Formula & Symmetry & System & Theory & Remark & Result \\
\hline
HfNbMo₂Co₄Si₄ & No. 6 & - & r²SCAN & - & calculated band gap 0.00 eV \\
WMoSe₄ & No. 187 & neutral Mo on the W site, pure-element reservoirs, 24-atom supercell & SevenNet-l3i5+D3(BJ) (machine-learned potential) & - & formation energy -0.34 eV \\
Hf₂SiGeO₈ & No. 2 & - & MACE-MPA-0+D3(BJ) (machine-learned potential) & - & volume 10.4 Å³/atom \\
ScNbC₂ (112̄0) surface & No. 166 & 9.6 Å thick layer & rev-vdW-DF2 & - & density of states at the Fermi level 0.231 states/eV per atom \\
ScInN₂ & No. 6 & neutral Sc vacancy (site 2 of 3), pure-element reservoirs, 24-atom supercell & GGA-PBEsol & doubtful: it relaxed to a cell whose proportions differ from the given one's by over 8% & formation energy 9.23 eV \\
SnGeS₃Se & No. 12 & Cl-on-S substitution (next to 1 Ge and 2 Sn), 1 out of 12 & r²SCAN & - & lattice constant a 12.63 Å; lattice constant b 7.110 Å; lattice constant c 7.397 Å; mean distance from the doped site to its 3 nearest neighbours 2.791 Å; change in volume per atom 0.916 % \\
rock-salt MgS & Fm-3m & - & HSE06@PBE & - & calculated smallest direct gap 4.890 eV \\
4H-carborundum (101̄0) surface & - & 5.3 Å layer with hydrogen surface passivation & rev-vdW-DF2 & doubtful: it includes the strain energy of another functional's geometry & surface energy relative to the bulk and H2 molecules 0.223 J/m² \\